- the gas-phase dissociative electron attachment e⁻ + SnCl3(NHtBu) → SnCl2(NHtBu) + Cl⁻: B2GP-PLYP-D3(BJ)//ωB97X-D3(BJ) (remark: not checked against measurements) thermochemical threshold at 0 K 0.00 eV
- amorphous In-Ga-Zn oxide (In:Ga:Zn = 1:1:2), O atom (bonded to 2 In, 1 Ga and 1 Zn; 3.14 Å from the defect) at an O vacancy holding one H (charge +1; as H on metal; the missing O was bonded to 1 In, 1 Ga and 2 Zn; nearest metals Zn at 1.6 Å, In at 2.0 Å, Ga at 2.5 Å, Zn at 3.1 Å and Zn at 3.3 Å): r²SCAN (remark: such values missed their lab check; a learned potential made the glass; includes a lasting rearrangement of the glass) ¹⁷O C_Q -3.58 MHz, electric-field-gradient (EFG) asymmetry η 0.87